Simulation summary

HSE06 hybrid DFT predicts that a substitutional Ag impurity at the Zn site (Ag_Zn) in ZnO (charge 0, spin 1/2, about C3v symmetry, nucleus: Zn with 4 O at 1.94 to 1.98 Å, 3.3 Å from the atom with the most spin, mean of 6 alike) has a quadrupole coupling eQVzz/h of ⁶⁷Zn of -5.51 MHz, a field-gradient asymmetry η of 0.55 and a net spin on the atom (in its Voronoi cell) of -0.001 electrons.
r²SCAN on HSE06 geometries predicts that an In vacancy defect (Vac_In) in monoclinic InGaZnO4 (space group P2/m, monoclinic) (Ga and Zn ordered in rows, charge -2, spin 1/2, on the In site with 6 O at a mean 2.19 Å, about Cs symmetry, nucleus: Zn with 5 O at 1.96 to 2.21 Å, 2.02 Å from the atom with the most spin) has a quadrupole coupling eQVzz/h of ⁶⁷Zn of -10.7 MHz and a net spin on the atom (in its Voronoi cell) of 0.022 electrons.